DFT results

We ran HSE06 on Ge₃SiAs₄Se₄ (space group Pnn2) and found that its calculated Eg^dir is 2.42 eV. We ran r2SCAN on TiTaB₄ (space group P6/mmm) and found that its mean atomic volume is 8.8 Å3/atom. We ran r2SCAN on Pd3Hg2O2 (space group R-3m) and found that its magnetic moment is 0.00 Bohr magnetons per atom. When BaNiSn₃ (space group I4mm) (compare: mixture) is calculated with BEEF-vdW against the same mixture, the BEEF-vdW energy relative to the mixture of competing phases is -20 meV per atom.